Compound & Space group & System & Theory & Remark & Result \\
\hline
rhombohedral W$_{2}$ZrBa$_{4}$O$_{12}$ & R-3m & - & DFT-r2SCAN & - & shear modulus 45 GPa; Young's modulus 117 GPa \\
Tb2MgNi9Zn3B3 & R-3m & - & DFT-r2SCAN & 4f moments left out & magnetic moment 0.00 μB/atom \\
Fe5Al6 & Immm & (123) surface & DFT-r2SCAN & - & surface energy 1.68 J/m2 \\
tetragonal V$_{4}$AlMg$_{2}$LiO$_{8}$ & I4/mmm & - & r²SCAN+U & - & magnetic moment 0.00 μB/atom \\
tetragonal ordered TiCuGe$_{0.5}$Si$_{0.5}$ & P4/nmm & - & DFT-r2SCAN & - & volume 14.1 Å³/atom \\
monoclinic Y$_{2}$TiAs$_{4}$F$_{30}$ & C2/m & - & DFT-r2SCAN & - & energy above competing phases 8 meV/atom \\
tetragonal germanium & P-4m2 & - & r²SCAN+rVV10 & - & formation energy 0.15 eV/atom \\
tetragonal PtNi$_{2}$Ti(111) surface & P4/mmm & spin-unpolarized & DFT-r2SCAN & - & surface energy 2.13 J/m2 \\